Simulation summary

amorphous HfO2 with 6.7 OH per nm², reaction O-H* + HfCp2Cl2 → O-Hf(C5H5)Cl2* + CpH (HfCp2Cl2 = dichlorobis(cyclopentadienyl)hafnium) at a full inhibitor layer of acetylacetone (enol) (bound by Hacac + OH* → C5H7O2* + H2O; 3.3 per nm²), 1.19 nm² cell, gas at 10 Pa / transition-state theory on HSE06-D3(BJ)//r²SCAN+rVV10 (remark: not checked against measurements; from a constrained structure, not a true saddle; one patch of a glass that a learned potential made; with estimated vibrations) / log10 of the rate constant of the reaction from the adsorbed state in s⁻¹ (250 °C): -27.2
SiO$_2$(101) (α-cristobalite, single SiOH: 4.9 nm⁻²), B atom (bonded to 3 Cl, and to O of the surface) of intact adsorbed BCl3, coverage 0.61 per nm² / r²SCAN on r²SCAN+rVV10 geometries / Bader charge of B (ground state): 2.12 e / Bader charge of B (with the core hole, counting its charge): 0.85 e / adsorbate's gain of Bader electrons with the core hole (which overstates the charge transfer): 0.34
dissociation of adsorbed RhF into adsorbed Rh and F on Rh(111) with 6.0 preadsorbed N atoms per nm², 1.01 nm² cell / r²SCAN+rVV10//rev-vdW-DF2 (remark: this method puts whole depositions too far uphill; the layer has a lower arrangement that the search missed; the slab's lower magnetic state isn't used) / reaction energy (each species adsorbed separately): 0.29 eV
fragmentation of gas-phase In(NH$_2$)$_2$⁺ to NH$_2$⁺ and neutral In(NH$_2$) / ωB97M-V//ωB97X-D3(BJ) (remark: not checked against measurements) / dissociation energy at 0 K: 5.68 eV
interstitial O near the interface of amorphous Al2O3 on amorphous InGaZnO4, 5.3 Å into the amorphous InGaZnO4 from interface 2, bonded to 1 Ga + 1 O + 1 Zn at charge +2, bonded to 1 Ga + 2 In at charge -2 / DFT (r2SCAN) (remark: one site in one model; a metastable level in HSE06; the glass itself may hold the carrier; the same calculation in HSE06 missed its lab check) / transition level above valence band of amorphous InGaZnO4 (0/-1): 1.10 eV
gas-phase reaction PH2(tBu) + NH3 → PH2(NH2) + isobutane / CCSD(T)//PBE0-D3(BJ) (remark: not checked against measurements; the barrier from the reactants' complex may be much higher) / activation enthalpy at 298 K (one step, from separated reactants): 290.4 kJ/mol
InP (F-43m), (110) surface, 18.8 Å slab, relaxed in the 1×1 cell, cut between atomic planes 2.09 Å apart, with In and P outermost on both sides, for the In atom 2.22 Å below the outermost atom / DFT (r2SCAN) / outward displacement from the bulk site: 0.09 Å / lateral displacement from the bulk site: 0.01 Å / Bader charge: 0.92 e / shortest In-P distance: 2.564 Å
C (#227), in shear on (111) along [1-10], other stresses relaxed / DFT (r2SCAN) / distance between the C-C neighbours that the load stretches most (at 30.6% shear strain): 1.716 Å
InP (F-43m) with Cd on 1.56% of the In sites (3.1×10²⁰ cm⁻³), periodic array of neutral dopants, at the undoped r2SCAN+rVV10 lattice, no spin-orbit coupling / LAK on r²SCAN geometries (remark: not checked against measurements) / shift of the valence band edge on doping (aligned at the host's cores): 0.058 eV / spectral weight kept by the valence band edge: 94 % / share of the valence band edge on Cd: 1.9 % / shift of the conduction band edge on doping (aligned at the host's cores): 0.029 eV / spectral weight kept by the conduction band edge: 99 % / share of the conduction band edge on Cd: 0.3 %
a-InGaZnO$_4$ cooled at a rate of 270 × 10¹² K/s, O atom (bonded to 2 In and 1 Ga; to 2 In, 1 Ga and 1 Zn without the defect; 2.37 Å from the defect) at interstitial H (charge -1; as H on metal; nearest metals Zn at 1.6 Å, In at 1.8 Å, Ga at 2.5 Å, Zn at 3.0 Å and In at 3.2 Å) / DFT (r2SCAN) (remark: not checked against measurements; a learned potential made the glass; usually not the lowest form at this charge; without the cell's charged background, about 0.2 eV higher per unit of positive charge; with the core hole its sign may differ) / initial-state O 1s binding-energy shift (relative to its element's mean in the defect-free film): -0.11 eV / initial-state O 1s binding-energy shift (relative to the same atom without the defect): -0.47 eV
H-saturated Si(110) (one H bonded to each top Si atom) after 3.2 HCl per nm² have been adsorbed, 1.25 nm² cell / HSE06//r²SCAN+rVV10 (remark: a rebuilt layer, which a real surface needn't reach; r2SCAN+rVV10 missed its lab check on level shifts) / shift of the vacuum level from the unmodified surface (against the potential deep in the slab): 0.50 eV
AsCoHf (#62), r2SCAN structure, axes b < a < c / HSE06 + Boltzmann transport with a constant mean free path (remark: the same calculation in r2SCAN missed its lab check; its Fermi surface is small, so slight doping could change this greatly) / apparent carrier density from the size of the mean Hall coefficient at 295 K: 0.119 ×10²² cm⁻³ / Hall mobility at 295 K per nm of mean free path: 2.23 cm²/(V s)